* interstitial O at the asymmetric 22° grain boundary (10 -9 -1 7)/(5 -11 6 7) in hcp Ru, site ranked 1 of 136 from the most stable by a learned potential, 0.84 solute atoms per nm²: PBEsol (remark: not checked against measurements) segregation energy relative to the most stable bulk Ru site (negative = bound) -2.46 eV